DFT results

1. CaNbF6 [P-1]: r2SCAN me* (DOS) 5.0 m₀, conduction-band effective DOS at room temperature 2.8e+20 per cm³, splitting between the lowest CB and the next like-spin CB 0.00 eV, energy distance to the bottom of the conduction band of opposite spin 0.45 eV, hole effective mass 25 m₀, DOS effective mass m*_DOS (holes) 20 m₀
2. apatite-type Sr5V3O12Br: r2SCAN me* (DOS) 14 m₀, conduction-band effective DOS at room temperature 1.3e+21 per cm³, ΔE to next CB 0.00 eV, hole effective mass 4.3 m₀, DOS effective mass m*_DOS (holes) 8.6 m₀, hole effective density of states (Nv) at room temperature 6.4e+20 per cm³
3. Fr2CoSe2 [Ibam]: r²SCAN+rVV10 me* (DOS) 7.0 m₀, conduction-band effective DOS at room temperature 4.6e+20 per cm³, splitting between the lowest CB and the next like-spin CB 0.00 eV, hole effective mass 4.1 m₀, DOS effective mass m*_DOS (holes) 6.8 m₀, hole effective density of states (Nv) at room temperature 4.5e+20 per cm³
4. TlTiSn2Cl8 [P-1]: r²SCAN+U+rVV10 me* (DOS) 7.0 m₀, conduction-band effective DOS at room temperature 4.7e+20 per cm³, splitting between the lowest CB and the next like-spin CB 0.00 eV, energy distance to the bottom of the conduction band of opposite spin 0.51 eV, hole effective mass 5.1 m₀, DOS effective mass m*_DOS (holes) 4.0 m₀